Simulation summary

Calculations on CFI (SiO2) at 1 bar and 380 K (N2 containing 10% SF6) with VASP (PBE-D3) yield a separation factor of 160.